compound, system, functional, remark, change in peak tensile stress relative to the pristine grain boundary [%]
Ge solute occupying a host-atom site in the Σ5 (310)/[001] symmetric tilt GB of fcc Cu, "GB area per Ge atom 0.20 nm², pulled perpendicular to the GB at 0 K with Poisson contraction suppressed, GBs spaced 12 Å apart in a 40-site bicrystal of minimum transverse size 3.6 Å", RPBE, not checked against measurements, -19.1
substitutional lead at the Σ7 (321)[-111] symmetric tilt grain boundary of fcc Au, "GB area per Pb atom 0.32 nm², pulled perpendicular to the GB at 0 K with Poisson contraction suppressed, GBs spaced 12 Å apart in a 44-site bicrystal of minimum transverse size 5.1 Å", DFT (r2SCAN), not checked against measurements; the boundary with Pb rearranged before its highest stress, -32.2